Calculations on the formation of Mo(HBr)(NH)Br* from Mo(NH2)Br2* on the Mo/N-terminated (001) surface of β-Mo2N with optB88-vdW//rev-vdW-DF2 (remark: the same calculation in rev-vdW-DF2 missed its lab check; only an estimate, as no saddle converged) yield an intrinsic activation energy of the surface step, from the adsorbed reactant of 2.15 eV.

Calculations on the reaction Rh(acac)(CO)* → Rh(CO)* + acac* on Si-terminated MnP-type RhSi(011) (axes b < a < c) (acac: acetylacetonate) with RPBE//rev-vdW-DF2 yield an intrinsic activation energy of the surface step, from the adsorbed reactant of 0.88 eV.

Calculations on the reaction (Cp)* → cyclo[CCHCHCHCH]* + H* on W(110) with optB88-vdW//rev-vdW-DF2 (remark: the same calculation in rev-vdW-DF2 missed its lab check) yield an intrinsic activation energy of the surface step, from the adsorbed reactant of 0.95 eV.

With optB88-vdW//rev-vdW-DF2, we obtain for the elementary step SiH3N(CH3)2* → SiH2N(CH3)2* + H* on the Si-terminated (011) surface of PtSi (axes b < a < c) (remark: the same calculation in rev-vdW-DF2 missed its lab check; DFT didn't follow the whole path) an intrinsic activation energy of the surface step, from the adsorbed reactant of 0.42 eV and an ETS − E(gas-phase reactant) of -1.00 eV.

Calculations on the reaction (CH3)3CNH* → (CH3)3CN* + H* on Si-terminated Mo3Si(110) with rev-vdW-DF2 (remark: this method missed its lab check) yield an intrinsic activation energy of the surface step, from the adsorbed reactant of 1.19 eV.

With optB88-vdW//rev-vdW-DF2, we obtain for CHCHC* dissociation to CHC* + CH* over the Ru/Si-terminated CsCl-type RuSi(110) slab (remark: the same calculation in rev-vdW-DF2 missed its lab check) an intrinsic activation energy of the surface step, from the adsorbed reactant of 1.61 eV.

Calculations on the reaction CHC* → CH* + C* on Co/Si-terminated CoSi(100) precovered with 12.8 Si per nm² (1.17 nm² cell) with r2SCAN+rVV10//rev-vdW-DF2 (remark: the same calculation in rev-vdW-DF2 missed its lab check on clean surfaces' barriers; the barrier may be too high, as the path starts above the reactants' lowest state; the slab's lower magnetic state isn't used) yield an intrinsic activation energy of the surface step, from the adsorbed reactant of 1.37 eV and a transition-state destabilisation relative to the clean surface, both energies referenced to the gas (positive = less stable) of -0.08 eV.

With r2SCAN+rVV10//rev-vdW-DF2, we obtain for the reaction AlH(CH3)2F* → AlH(CH3)F* + CH3* on Al-terminated Al3Ta(110) (remark: the same calculation in rev-vdW-DF2 missed its lab check) an intrinsic activation energy of the surface step, from the adsorbed reactant of 0.75 eV.

Calculations on the reaction SiCl3CH2CHCH2* → SiCl2CH2CHCH2* + Cl* on Si-terminated IrSi(011) (axes b < a < c) with r2SCAN+rVV10//rev-vdW-DF2 (remark: the same calculation in rev-vdW-DF2 missed its lab check) yield an intrinsic activation energy of the surface step, from the adsorbed reactant of 0.75 eV and an ETS − E(gas-phase reactant) of -0.85 eV.

With optB88-vdW//rev-vdW-DF2, we obtain for decomposition of adsorbed Si(CH3)2(OH) to adsorbed Si(CH3)2 and adsorbed OH on the Mo(110) surface (remark: the same calculation in rev-vdW-DF2 missed its lab check) an intrinsic activation energy of the surface step, from the adsorbed reactant of 0.50 eV.

Calculations on surface decomposition of CCCC(CF2)O* to CCCC(CF)O* + F* on the Al termination of θ-CuAl2(001) with RPBE//rev-vdW-DF2 yield an intrinsic activation energy of the surface step, from the adsorbed reactant of 0.55 eV.

Calculations on the IrI(a) → Ir(a) + I(a) dissociation step on the Ir(111) facet with optB88-vdW//rev-vdW-DF2 (remark: the same calculation in rev-vdW-DF2 missed its lab check) yield an intrinsic activation energy of the surface step, from the adsorbed reactant of 0.46 eV.